Calculated properties

orthorhombic Ba-Pd-Cu compound Ba$_{5}$Pd$_{4}$Cu$_{4}$ in Pmma / r2SCAN+rVV10 / modulus of elasticity in shear: 19 GPa / Young's modulus: 51 GPa
hexagonal lithium aluminum boride (LiAl$_{3}$B$_{8}$) in P6/mmm / r2SCAN / B$_{0}$: 187 GPa
cubic lead silicide (PbSi) in F-43m / HSE06, intrinsic part, bands filled at 300 K / σ$_{SH}$ (HSE06): -22 ħ/e S/cm / σ$_{SH}$ (HSE06, spin ∥ spin current): 0 ħ/e S/cm
monoclinic niobium vanadium oxide (NbVO$_{5}$) in P2$_{1}$/c / r2SCAN+U+rVV10 / net magnetic moment μ: 0.0 μ_B/atom
trigonal AlWSiON$_{3}$ in P3m1 / r2SCAN / formation energy: -1.6 eV atom⁻¹
monoclinic vanadium tungsten oxide (V$_{2}$WO$_{8}$) in Cm / r2SCAN+rVV10 / cell volume per atom: 13 Å^3/atom
tetragonal zinc antimonide (ZnSb$_{2}$) in P4$_{1}$2$_{1}$2, temperature: 300 / r2SCAN / κ$_{L}$ along the highest-κ direction at 300 K (r2SCAN, BTE): 7.07 W/(m·K) / lattice contribution to the thermal conductivity at 300 K (directional average, single isotope per element, r2SCAN + BTE): 6.52 W/(m·K) / relative weight of four-phonon processes in the scattering of heat-conducting phonons at 300 K (r2SCAN Boltzmann transport): 8.4 % / phonon mean free path at which the normalized cumulative κ$_{L}$ reaches 0.5 (BTE with r2SCAN, T = 300 K): 185.1 nm / κ$_{L}$ along a at 300 K (BTE, r2SCAN): 7.07 W/(m·K) / b-axis lattice thermal conductivity at 300 K from the Boltzmann transport equation with r2SCAN: 7.07 W/(m·K)
tetragonal tantalum molybdenum oxide (TaMo$_{2}$O$_{6}$) in P4$_{2}$nm / r2SCAN+U / computed minimum direct band gap: 1.07 eV
orthorhombic tantalum tungsten boride (Ta$_{3}$W$_{2}$B$_{12}$) in Immm / r2SCAN / B$_{0}$: 304 GPa
hexagonal NbS$_{2}$ (niobium(IV) sulfide) in P6$_{3}$mc / rev-vdW-DF2 / cell volume per atom: 19 Å^3/atom
tetragonal Ca-Mg-Ni-Pt compound Ca$_{8}$Mg$_{2}$NiPt in P-4m2 / r2SCAN / formation energy: -0.2 eV atom⁻¹
BaMgZnP2 in P3m1 / r2SCAN+rVV10 / B$_{0}$: 60 GPa
Sr6MgNiAg4 in Amm2 / r2SCAN / width of the transparency window above the lowest plasmon: 0.00 eV / energy width of the hyperbolic regime: 0.00 eV / C* (CIE L*C*h): 3 / CIE L*: 82 / CIE a*: 3 / CIELAB yellow-blue coordinate b*: 0.0
cubic lithium thallium cobalt fluoride (LiTl$_{2}$CoF$_{6}$) in Fm-3m, (331)-oriented surface / r2SCAN / surface energy γ: 0.3 J/m²
rhombohedral Li-Pd-Pt compound Li$_{5}$Pd$_{4}$Pt in R-3m, spin-orbit: if heavy / the Boltzmann equation for a metal (on r2SCAN's electron-phonon coupling, with PBEsol's spin-orbit correction) / ρ$_{ph}$(300 K) from r2SCAN with any SOC correction: 3.83 μΩ cm / electrical resistivity due to phonon scattering at 300 K in the direction of highest conductivity (r²SCAN plus any spin-orbit coupling correction): 2.82 μΩ cm / resistivity along the most resistive direction divided by that along the least resistive (r²SCAN, any spin-orbit correction included): 4.83 / conduction-electron mean free path at 300 K calculated with r2SCAN plus any correction for spin-orbit interaction: 33.8 nm / electron transport relaxation time τ$_{tr}$ at 300 K (Drude model, r2SCAN, incl. any SOC correction): 34.6 fs / ρ(300 K) for 8 nm × 8 nm wire (r2SCAN, SOC-corrected where applicable): 7.5 μΩ cm
trigonal strontium zirconium nitride (SrZr$_{2}$N$_{3}$) in P-3m1 / r2SCAN / formation energy: -1.7 eV atom⁻¹